the gas-phase reaction Sb(NEt2)3 → SbH(NEt2)2 + EtN=CHMe by transition-state theory on CCSD(T)//PBE0-D3(BJ) (remark: not checked against measurements) → base-10 logarithm of the high-pressure limiting rate constant (in s⁻¹) at 200 °C -14.8, base-10 logarithm of the high-pressure limiting rate constant (in s⁻¹) at 300 °C -9.9, base-10 logarithm of the high-pressure limiting rate constant (in s⁻¹) at 400 °C -6.4
polar orthorhombic (Pca21) Hf₀.₅Zr₀.₅O₂ with Ti on 6.25% of the cation sites, (111) epitaxial film, +3% biaxial strain, alloy modeled by one Hf₁₅Zr₁₅Ti₂O₆₄ SQS by r2SCAN+rVV10 → Bader charge of Ti (average) 2.36 e, Bader charge of Hf (average) 2.73 e, Bader charge of Zr (average) 2.69 e, Bader charge of O (average) -1.34 e
amorphous mixed oxide of indium, gallium and zinc in the atomic proportions 5:1:3, In atom (bonded to 5 O at 2.08 to 2.23 Å), quenched sample no. 1, free of defects by r2SCAN meta-GGA (remark: such values missed their lab check, which had only other elements; a learned potential made the glass) → ¹¹⁵In C_Q -157 MHz, asymmetry parameter of the nuclear quadrupole interaction 0.52
alpha-tin monoxide, tin-site cadmium by HSE06 hybrid DFT (remark: this method missed its lab check) → only stable charge state 0.00 e
loss of one H atom from adsorbed SiH₂Br to the Mo(321) surface, leaving SiHBr* and H* by rev-vdW-DF2 (remark: this method missed its lab check; the saddle has no imaginary mode on a rigid slab) → activation energy (Ea) relative to the adsorbed reactant state 0.00 eV
gas-phase dissociative electron attachment e⁻ + i-C3F7I → CF3CFICF2⁻ (as loosely held pieces) + F, parent molecule: heptafluoro-2-iodopropane by B2GP-PLYP-D3(BJ)//ωB97X-D3(BJ) (remark: not checked against measurements) → thermodynamic threshold (T = 0 K) 1.55 eV
the reaction Al(N(CH3)2)2(dmap)* → Al(N(CH3)2)(dmap)* + N(CH3)2* on Al/Ni-terminated NiAl(110), dmap: 1-dimethylamino-2-propoxide by harmonic transition-state theory on r2SCAN+rVV10//rev-vdW-DF2 (remark: the same calculation in rev-vdW-DF2 missed its lab check on barriers) → decadic logarithm of the forward rate coefficient in s⁻¹ at 200 °C 6.8, decadic logarithm of the forward rate coefficient in s⁻¹ at 300 °C 7.8, decadic logarithm of the forward rate coefficient in s⁻¹ at 400 °C 8.4, log10 of the reverse rate constant in s⁻¹ at 300 °C, per site at unit coverages 7.8, log10 γ at 300 °C, γ = reaction probability per gas-surface collision 0.0
clean TiN(100), (2,4-dimethylpentadienyl)(ethylcyclopentadienyl)ruthenium adsorbed on a full inhibitor layer of acetic acid (bound by AcOH → C2H3O2* + ½ H2; 5.6 per nm²), surface cell area 1.78 nm² by optB88-vdW//r2SCAN+rVV10 (remark: not checked against measurements; its electronic state is in doubt) → energy change on adsorption of the intact molecule (negative if bound) -0.75 eV
bare W(110) surface, O atom (in C8H10O2Ru; bonded to C, and to 2 W of the surface) of the adsorbed product of the step Ru(dmbd)(CO)3 → Ru(dmbd)(CO)2* + CO* (dmbd = 2,3-dimethylbutadiene), coverage 0.88 × 10¹⁴ cm⁻² by r2SCAN ΔSCF on r2SCAN+rVV10 geometries (remark: its lab check passed, but had no case like this; the product may have lower forms) → O 1s core-electron binding energy (CEBE) from EF on a scale anchored to one measured line 531.44 eV
the gas-phase ion-pair formation e⁻ + InMeCl2 → InCl2⁻ + CH3⁺ + e⁻ by B2GP-PLYP-D3(BJ)//ωB97X-D3(BJ) (remark: not checked against measurements) → thermodynamic threshold (T = 0 K) 9.04 eV
clean InP(110), reaction MoO2Cl2 → MoO2Cl* + Cl* (dissociative adsorption), 1.47 nm² supercell by transition-state theory on rev-vdW-DF2//r2SCAN+rVV10 (remark: r2SCAN+rVV10 missed its lab check on barriers) → log10(k/s⁻¹) from the adsorbed state at 100 °C 11.5, log10(k/s⁻¹) from the adsorbed state at 200 °C 11.7, log10(k/s⁻¹) from the adsorbed state at 300 °C 11.9, log10(k/s⁻¹) from the adsorbed state at 400 °C 11.9
2H-molybdenum disulfide, oxygen–tungsten defect pair (O(S)–W(Mo)), 2H polytype, lattice fixed to experiment, defect charge 0, point group Cs by DFT (PBEsol) → bond length r(O–W) in the defect centre 2.039 Å
c-silicon, nitrogen–selenium defect pair (N(Si)–Se(Si)), defect charge +1, point group C3v by r2SCAN meta-GGA → average distance between the defect N and its 3 neighbouring Si atoms in a supercell of 64 lattice sites 1.840 Å, total magnetic moment (spin contribution) 0 μ_B
gas-phase reaction BCl2(SMe) → BCl2 + SMe by PBE0-D3(BJ) (remark: not checked against measurements) → bond strength as the dissociation enthalpy at T = 298 K 422.9 kJ mol⁻¹, reaction entropy change at 298 K, 1 bar 168 J/(mol K)
wurtzite GaN alloyed with Be and Sn at 25% and 25% of the cation sites, respectively, σ = 0, single SQS configuration, Ga₂₄Be₁₂Sn₁₂N₄₈ by DFT-LDA (remark: the same calculation in r2SCAN+rVV10 missed its lab check) → ion-clamped dielectric constant perpendicular to c 6.40, ε∞ parallel to c 6.56
NiSi (space group Pnma), free-standing 0.84 nm thick (001) film, 12 atomic layers, both faces Si-terminated and cut 0.59 Å above the next Ni layer, with 5.9 O atoms/nm² adsorbed in an ordered layer on the top face by r2SCAN meta-GGA → O height above the topmost atom of the film 0.76 Å, shortest O–Si adsorbate–substrate distance 1.60 Å